Computed values

elementary step SiHF* + * → SiH* + F* on Ir(111) | r2SCAN+rVV10//rev-vdW-DF2 (remark: not checked against measurements) | reaction energy with each species adsorbed separately: 1.05 eV
single Ge dopant replacing a host atom 3.0 Å under the Ru(10-10) surface | rev-vdW-DF2 | height of Ge relative to the top atomic plane of the clean surface: -3.05 angstrom | deviation of the germanium atom from the regular lattice position: 0.05 angstrom | closest germanium–ruthenium contact distance: 2.66 angstrom | net Bader charge of Ge: 0.29 e | Δr_max (host atoms): 0.04 angstrom
arsenic triselenide (As2Se3) [C2/m], As-site Sn, 4i Wyckoff site, 6 Se neighbours, mean distance 2.68 Å | r2SCAN+rVV10 with HSE06 band edges (remark: a further charge may be stable; this method missed its lab check) | q_max (stable charge states): 1 e | lower limit of the stable charge states: 0.00 e
amorphous InGaZnO4 surface with an OH density of 6.9 nm⁻², tetrakis(dimethylamido)hafnium adsorbed on a full inhibitor layer of aniline (bound by aniline + OH* → C6H6N* + H2O; 4.3 per nm²), A = 1.16 nm² per cell | optB88-vdW//r2SCAN+rVV10 (remark: not checked against measurements; one patch of a glass that a learned potential made; the slab has a lower form) | molecular adsorption energy (negative if bound): -1.07 eV
otherwise H-covered 4H-SiC(000-1) with bilayer steps, reaction C3H8(g) → CH(CH3)2* + H* (dissociative adsorption) at two neighbouring atoms of a step's edge (bare Si and bare Si), 2.62 nm² cell | ωB97M-V//r2SCAN+rVV10 (remark: r2SCAN+rVV10 missed its lab check on barriers; a spin crossing wasn't calculated; a structure isn't fully relaxed; its electronic state is in doubt) | energy of the transition state above the separated reactants: 0.44 eV
atomic Cl on the (10-10) surface of AlN whose topmost Al and N atoms each carry one NH2 and one H, respectively, adsorbate surface density 1.08 × 10¹⁸ m⁻² | r2SCAN+rVV10 | adsorption-induced deformation energy of the surface: 1.52 eV | interaction energy between the deformed adsorbate and the deformed surface: -3.22 eV | non-local dispersion part of the adsorption energy: -0.14 eV | zero-point energy change upon adsorption (ΔZPE): 0.02 eV | highest normal-mode wavenumber of the adsorbate in the harmonic approximation: 165 1/cm
gas-phase dissociative ionization e⁻ + SiH3(OiPr) → SiH2(OiPr)⁺ + H + 2 e⁻ | PBE0-D3(BJ)//ωB97X-D3(BJ) (remark: not checked against measurements) | minimum energy thermochemically required for the reaction at 0 K: 10.57 eV
(CH3)3CNH2 on Co(0001) | rev-vdW-DF2 | adsorption-induced change in zero-point energy: 0.04 eV | q_ads (Bader): 0.07 e | change in work function due to adsorption of one adsorbate per 0.85 nm²: -1.39 eV | upper end of the adsorbate's harmonic vibrational spectrum: 3334 1/cm
the reaction MoBr* + H* → Mo* + HBr* on Mo/N-terminated β-Mo2N(001) | rev-vdW-DF2 (remark: this method puts whole depositions too far uphill) | reaction energy with each species adsorbed separately: 2.40 eV
the gas-phase ion-pair formation e⁻ + HfCl3(NEtMe) → HfCl3⁻ + NEtMe⁺ (rearranged) + e⁻ | r2SCAN-D4//ωB97X-D3(BJ) (remark: not checked against measurements) | minimum energy thermochemically required for the reaction at 0 K: 8.29 eV
monoclinic gallium oxide, O-site C, oxygen site having 3 gallium neighbours, mean distance 1.87 Å, excess of spin-up over spin-down worth 0 μB at charge +2 and 1 μB at charge +1, charge +2 relaxed to a metastable form | DD-r2SCAN (remark: one charge is never the lowest (negative U); a lower electronic state was found; the host also self-traps holes; such barriers missed their lab check, and real ones can be far lower) | hole capture barrier Eb (classical, CCD, initial charge state q = +1): 0.06 eV | Marcus barrier height for hole trapping at the defect with charge +1: 0.03 eV
IrAl [Pm-3m], S in an interstitial position, most favorable position, S surrounded by 2 Al and 3 Ir atoms, supplied by H2S decomposition with H2 evolution | PBEsol on rescaled r2SCAN geometries (remark: not checked against measurements; the real crystal is probably full of vacancies, unlike this ideal one; the small cell strains the interstitial, raising its energy) | heat of solution without zero-point correction: 6.45 eV | solution energy E_sol with r²SCAN ZPE: 6.39 eV